First-principles data

Crystal, Symmetry, System, Method, Remark, Defect formation energy [eV]
monoclinic zirconium dioxide, -, "neutral point defect V_O (4-fold site), 24-atom cell, O-rich", DFT (LDA), doubtful: it includes the strain energy of another functional's geometry, 6.70
SiGe5N8, Pm, "neutral Ge vacancy (site 4 of 5), 28-atom cell, from the pure elements", PET-OMat-S (machine-learned potential), -, 8.91
Ca6 Ge1 O2 Sn1, Fm-3m, "neutral point defect V_Ca, 30-atom cell, from the pure elements", DFT-PBEsol, -, 2.32
ordered CdS0.75Se0.25, P3m1, "neutral point defect Cu_i, 32-atom cell, from the pure elements", LAK, doubtful: it includes the strain energy of another functional's geometry, 2.35
ordered Mg0.25Zn0.75O, I-42m, "neutral point defect V_O, under +2.4% of biaxial strain in the (001) plane, 32-atom cell, from the pure elements", DFT (LDA), doubtful: it includes the strain energy of another functional's geometry, 5.44
Bi1 Sb3 Se6, -, "neutral point defect V_Se (site 1 of 6) in a sheet, 20-atom cell, from the pure elements", DFT-PBEsol, -, 1.43
ordered Cd0.5Zn0.5S, R3m, "neutral point defect V_S (next to 4 Zn), 32-atom cell, from the pure elements", PET-OMAD-S (machine-learned potential), -, 3.63
B20 CoSi, P213, "neutral Si vacancy, 32-atom cell, Si-rich", DFT-PBEsol, -, 2.99